Computed values

Compound, Symmetry, Method, Proportion of the DMFT states at the poorer bandgap edge belonging to one kind of magnetic ion [%]
Ni3As2O8, Cmce, PBEsol+DMFT at 600 K, 0.00
Li4Ti7O16, Pnnm, r²SCAN+DMFT at 600 K, 0.00